Simulation summary

Ca5Zn4Sn in P4/mmm by r2SCAN -> unscreened plasma frequency 5.14 eV, vF,rms 6.71 ×10⁵ m/s, electrical resistivity times electron MFP 13.5 ×10⁻¹⁶ Ω m², minimum unscreened plasma frequency 4.17 eV, plasma frequency along the direction where it is highest 5.57 eV, electrical resistivity times electron mean free path (ρ·λ) for transport along the best axis 11.6 ×10⁻¹⁶ Ω m²
Rh2Cu2Ca5O12 in P1 by r2SCAN -> bulk modulus under hydrostatic loading 96.1 GPa
AlGaTeO6 in P4_2nm by r2SCAN -> dE_g/dP 46.5 meV/GPa, calculated volumetric deformation potential of the energy gap -10.2 eV, calculated logarithmic volume derivative of the minimum direct bandgap -10.2 eV, bulk modulus under hydrostatic loading 219 GPa
ordered Rb0.75Na0.25Br in Cmmm by r2SCAN+rVV10 -> distance to the convex hull 37 meV per atom, crystal binding energy relative to isolated atoms 3.10 eV per atom, volumetric mass density 3.40 g cm⁻³
Zr2WNi in P4/mmm by r2SCAN -> real part of the relative permittivity at 633 nm -2.0, optical dielectric constant (imaginary part, 633 nm) 26
CsSrScF6 in Imma by r2SCAN with spin–orbit coupling -> spin splitting ΔEVB 0.00 meV, linear-in-k valence-band spin-splitting parameter 0.00 eV Å, conduction-electron spin splitting 0.00 meV, conduction band spin splitting parameter αc 0.00 eV Å
Ba2Pt6SnGe in C2/m by r2SCAN -> σ_abs/V for a small spherical nanoparticle in water at λ = 400–700 nm 17 μm²/μm³, σ_abs/V for a small spherical nanoparticle in water at λ = 700–1350 nm 5.8 μm²/μm³
ammonium hexachloropalladate(IV) in P2_1/c by HSE06 -> calculated min. direct gap 2.20 eV, calculated band gap with SOC 2.19 eV